* VN<sub>2</sub>S<sub>6</sub> (R3, rhombohedral), (0001) in-plane biaxial strain of +1.5%: r2SCAN+D3(BJ) volume 17.7 Å³/atom
* calcium molybdenum oxide (CaMo<sub>2</sub>O<sub>4</sub>) (I4<sub>1</sub>/amd, tetragonal), uniaxial [100] strain of +3.6%: r2SCANh calculated minimum direct band gap 1.802 eV, largest local spin magnetic moment μ<sub>spin</sub> 2.278 μB
* CoPdNi<sub>4</sub> intermetallic (Cmmm, orthorhombic), (001) in-plane biaxial strain of +0.75%: HISS (remark: doubtful: it relaxed to a cell whose proportions differ from the given one's by over 8%) density of states within about 0.2 eV of the Fermi energy 0.287 states/eV per atom, DOS spin polarization near E<sub>F</sub> -31.43 %, largest local spin magnetic moment μ<sub>spin</sub> 2.141 μB, total energy per atom referenced to zero strain 42.34 meV/atom, average in-plane stress (σ<sub>xx</sub> + σ<sub>yy</sub>)/2 (tensile > 0) 0.642 GPa
* BaMg2P2 (I4/mmm): DFT-r2SCAN (remark: without LO-TO splitting) top zone-centre optical mode 354 cm⁻¹
* hafnium vanadium oxide (HfV<sub>2</sub>O<sub>4</sub>) (I4<sub>1</sub>/amd, tetragonal): DFT-PBEsol volume 10.0 Å³/atom
* Hf<sub>5</sub>Ag intermetallic (P4/mmm, tetragonal): DFT (LDA) wavenumber of the lowest-lying optical phonon at the Brillouin zone centre (negative if imaginary) 54.96 cm⁻¹
* In<sub>2</sub>Ga<sub>2</sub>AsSb<sub>3</sub> (Pmm2, orthorhombic), (100) in-plane biaxial strain of +1%: SevenNet-0 (machine-learned potential) total energy per atom referenced to zero strain 1.157 meV/atom, average in-plane stress (σ<sub>xx</sub> + σ<sub>yy</sub>)/2 (tensile > 0) 0.595 GPa
* LiScNiSi (F-43m), +1.2% biaxial strain in the (001) plane: DFT-HSE06 volume 13.3 Å³/atom
* Sn<sub>7</sub>S<sub>2</sub>Se<sub>2</sub>Te<sub>3</sub> (R-3m, rhombohedral): DFT-PBEsol E<sub>form</sub> -0.38 eV/atom
* delafossite CuAlO<sub>2</sub> (R-3m, rhombohedral), (10-10) in-plane biaxial strain of +1%: PBE0 calculated minimum direct band gap 4.832 eV
* Ti2MoPd (P4/mmm): DFT-PBEsol volume 15.3 Å³/atom
* RbSrCO<sub>3</sub>F (P-6m2, hexagonal), (10-10) plane strained biaxially by +2%, remaining dimensions unchanged: MS0 calculated band gap E<sub>g</sub> 4.70 eV